Calculated properties

hybrid DFT (HSE06) predicts that the strontium silver fluoride SrAgF₆ (space group P-1) has a calculated band gap of 2.06 eV. r2SCAN+U predicts that the cesium manganese plutonium fluoride CsMnPuF₆ (space group P312) has a calculated band gap of 1.27 eV. hybrid DFT (HSE06) gives Cl₄Hg₃O (space group P2₁3) a calculated band gap of 2.77 eV. hybrid DFT (HSE06) predicts that 6H-A Ba₃NiO₉Sb₂ has a calculated band gap of 4.38 eV. hybrid DFT (HSE06) predicts that the tantalum vanadium sulfide Ta₂VS₆ (space group Cm) has a calculated band gap of 1.05 eV. hybrid DFT (HSE06) predicts that the thallium neodymium bromide TlNdBr₄ (space group C2/c) (remark: 4f levels left out) has a calculated band gap of 4.46 eV. r2SCAN+rVV10 predicts that Ba3Tl4Sb4 (space group Immm) has a calculated band gap of 0.00 eV. DFT (r2SCAN) gives VZn₃ intermetallic (space group R-3m) a calculated band gap of 0.00 eV. hybrid DFT (HSE06) predicts that BrI₂Rb₃ (space group P-3m1) has a calculated band gap of 4.88 eV. hybrid DFT (HSE06) predicts that GeP₇ (space group P2₁/c) has a calculated band gap of 1.12 eV. hybrid DFT (HSE06) gives Cs4U(SCN)8 (space group P4/n) a calculated band gap of 2.94 eV. hybrid DFT (HSE06) predicts that Cs₂AgAu intermetallic (space group Amm2) has a calculated band gap of 0.00 eV. hybrid DFT (HSE06) predicts that SScSe (space group C2/m) has a calculated band gap of 0.90 eV. hybrid DFT (HSE06) predicts that C₁₂H₈F₁₂I₂N₂ (space group P-1) has a calculated band gap of 5.37 eV. hybrid DFT (HSE06) gives the barium strontium aluminum antimonide BaSr₂Al₂Sb₄ (space group C2/m) a calculated band gap of 0.00 eV. DFT (r2SCAN) gives the lanthanum nickel rhodium germanide La₂Ni₄RhGe₃ (space group P-4m2) a calculated band gap of 0.00 eV. GW (G₀W₀@r2SCAN) gives K₂PdF₆ (potassium hexafluoropalladate(IV)) (space group P-3m1) a calculated band gap of 6.24 eV. hybrid DFT (HSE06) gives C₈H₁₃F₂N₃O₃S (space group P2₁) a calculated band gap of 4.12 eV. hybrid DFT (HSE06) predicts that SrHfF6 (space group Fm-3m) has a calculated band gap of 9.28 eV. DFT (r2SCAN) predicts that SrIrIn3 (space group P21/m) has a calculated band gap of 0.00 eV. hybrid DFT (HSE06) predicts that the potassium barium neptunium sulfide K₂BaNpS₄ (space group P2/m) has a calculated band gap of 2.20 eV. hybrid DFT (HSE06) predicts that Cu2RuO5 (space group C2/m) has a calculated band gap of 1.78 eV. hybrid DFT (HSE06) predicts that the potassium sodium manganese chloride K₃NaMn₂Cl₉ (space group P-3m1) has a calculated band gap of 0.00 eV. hybrid DFT (HSE06) gives natisite-type GeLi₂O₅Ti a calculated band gap of 5.55 eV.